silver metaphosphate in P2₁/c / DFT-r2SCAN / average Bader charge of Ag 0.75 e / average Bader charge of P 3.85 e / average Bader charge of O -1.53 e
HfNi₂Zn in P6₃/mmc / DFT-r2SCAN / average Bader charge of Hf 1.66 e / average Bader charge of Ni -0.83 e / average Bader charge of Zn 0.00 e
AuH₃SI₃ in Pc / r2SCAN+rVV10 / average Bader charge of Au 0.07 e / average Bader charge of H 0.15 e / average Bader charge of S 0.19 e / average Bader charge of I -0.24 e
YAgPd6O8 in Pm-3 / DFT-r2SCAN / average Bader charge of Ag 0.70 e / average Bader charge of Y 2.22 e / average Bader charge of Pd 0.85 e / average Bader charge of O -1.00 e
HfTiC in Pmmn / DFT-r2SCAN / average Bader charge of Hf 0.74 e / average Bader charge of Ti 1.48 e / average Bader charge of C -2.23 e
Er₂Re₃Si₅ in P4/mnc / DFT-r2SCAN / average Bader charge of Er 1.62 e / average Bader charge of Re -0.85 e / average Bader charge of Si -0.14 e
FeRh14Zn in Amm2 / DFT-r2SCAN / average Bader charge of Fe 0.73 e / average Bader charge of Rh -0.09 e / average Bader charge of Zn 0.47 e
monoclinic potassium hexabromostannate / r2SCAN+rVV10 / average Bader charge of K 0.86 e / average Bader charge of Sn 1.79 e / average Bader charge of Br -0.59 e